crystal; symmetry; case; theory; remark; result
La9AlSn2; P4/mmm; (101) surface, ending in 2 La over LaSn, 2 La and LaSn; r²SCAN; -; work function Φ 2.6 eV
foordite (tin niobate); -; niobium interstitial; DD-RSH-CAM; -; "(5+/3+) transition level above the valence band 1.59 eV; (5+/3+) transition level below the conduction band 1.24 eV; (3+/2+) triple donor level above the valence band 2.06 eV; (3+/2+) triple donor level below the conduction band 0.77 eV; (2+/1+) double donor level above the valence band 2.11 eV; (2+/1+) double donor level below the conduction band 0.71 eV"
(100)-oriented MgTiN2 surface; I4_1/amd; outermost layer MgTiN2, subsurface MgTiN2; r²SCAN; -; mean in-plane tensile surface stress 2.9 N/m
BeSe0.892Te0.108; F-43m; randomly mixed alloy; r²SCAN; -; mean atomic volume 18 Å^3/atom
(103)-oriented Ta4MoFe surface; P4/mmm; outermost layer Ta4MoFe, subsurface Ta4MoFe; r²SCAN; -; "outward relaxation of surface Ta atoms relative to the slab center -0.05 Å; outward relaxation of surface Fe atoms relative to the slab center -0.23 Å; outward relaxation of surface Mo atoms relative to the slab center -0.03 Å"
(111)-oriented half-Heusler ScNiBi surface; F-43m; outermost layer Sc, subsurface Ni, from the bulk band edges; HSE; -; E_vac − E_CBM 3.1 eV
sodalite-type tetracalcium trialuminate; -; calcium interstitial, in the growth that favours it most; r2SCAN with HSE06 band edges; further charges may be stable; defect formation energy at mid-gap -1.03 eV
m-zirconium dioxide; -; magnesium on the zirconium site paired with an interstitial hydrogen atom; HSE; the host may rearrange around Mg_Zr–H_i(+1); "metastable (1+/0) donor level above the valence band 1.48 eV; metastable (1+/0) donor level below the conduction band 3.72 eV"